When the band of the torsion of OH bonded to Hf (mixed with the motion of the slab's own bonds; one mode per cell) at the reacting site before the step O-H* + WF6 → O-WF5* + HF on hydroxylated m-HfO2(-111) with 2.3 terminal and 2.3 bridging OH groups per nm² (cell area 1.3 nm²) is calculated with DFT-PBEsol (remark: not checked against measurements; less sure, as it couples to atoms that were held; rough, from few k-points), the total in-plane IR intensity per cell (both components added) is 200 km/mol.

We ran r2SCAN+rVV10 on the reaction H* + H* → H2(g) (recombinative desorption) at neighbouring atoms of two dimers in one row (Si-H and Si-H) on H-covered Si(001)-2×1, calculated in a cell of four dimers (1.18 nm² cell) (remark: this method missed its lab check on barriers) and found that its energy barrier is 2.34 eV, its ΔE‡_rev (adsorbed products) is 0.07 eV and its overall activation energy, largest rise from any state to a later one, with desorption included is 2.34 eV.

We ran PBEsol (partly with r2SCAN force constants) + T-matrix and Boltzmann transport on P_O in α-gallium sesquioxide (q = -1, n_def = 1 × 10²⁰ cm⁻³, no scattering by free carriers) (remark: the same calculation in r2SCAN missed its lab check on dopants that give free carriers; the defect's scattering is probably a little low) and found that its lattice thermal conductivity perpendicular to the c axis at room temperature is 11.9 W m-1 K-1 and its phonon thermal conductivity parallel to the c-axis at room temperature is 12.5 W m-1 K-1.

When a free-standing (110) film of 5 cation layers cut from zinc blende (F-43m) AlN (pristine surface, indexed using lattice parameters 4.4, 4.4 and 4.4 Å) is calculated with r2SCAN+rVV10 (remark: not checked against measurements; the k-mesh can miss a band edge), the depth of the bulk conduction band minimum below the mean vacuum level of the two faces is 2.70 eV.

We ran DFT-r2SCAN on manganese diffusing interstitially in tantalum(IV) carbide [Fm-3m, No. 225] (remark: not checked against measurements) and found that its activation energy for migration in three dimensions is 1.88 eV and its E_sol of Mn at the highest saddle point (μ_Mn = E_bulk) is 8.01 eV.

We ran scalar-relativistic r2SCAN on the P–Br pair (neutral atoms, isolated) (μ < 0 if Br is δ−, lowest-energy electronic solution found) and found that its net electric dipole at a pair distance of 1.1 Å is 2.40 D, its net electric dipole at a pair distance of 1.2 Å is 2.31 D, its net electric dipole at a pair distance of 1.3 Å is 2.26 D, its net electric dipole at a pair distance of 1.4 Å is 2.18 D, its net electric dipole at a pair distance of 1.5 Å is 2.06 D and its net electric dipole at a pair distance of 1.6 Å is 1.88 D.

When MoO2Cl2 adsorbed on a full inhibitor layer of benzotriazole (bound by benzotriazole + OH* → C6H4N3* + H2O; 2.1 per nm²), less one molecule per cell, on non-crystalline SiO2 with 4.1 surface OH groups per square nanometer (1.45 nm² supercell) is calculated with transition-state theory on ωB97M-V//r2SCAN+rVV10 (remark: not checked against measurements; a better pose may have been missed; one patch of a glass that a learned potential made; the reference layer relaxed to a lower form; the slab has a lower form; with estimated vibrations), the Arrhenius E_des for intact molecular desorption at 400 °C is 0.93 eV, the log10 of the molecular desorption rate constant in s⁻¹ at 250 °C is 8.5, the log10 of the molecular desorption rate constant in s⁻¹ at 400 °C is 10.5 and the log10 of the molecular desorption rate constant in s⁻¹ at 550 °C is 11.8.

We ran DFT-PBEsol on Al-for-Hf substitution in the TaN(001)/a-HfO2/TaN(001) stack (distance to the outermost electrode plane 2.4 Å, interface 1, neighbours: 1 N, 6 O, sheet density 8.0×10¹³ cm⁻²) (remark: one site in one model; includes another atom's leaving its site) and found that its defect-to-electrode electron transfer (Bader charge analysis) is 1.16 and its net Bader charge of the Al atom is 2.49 e.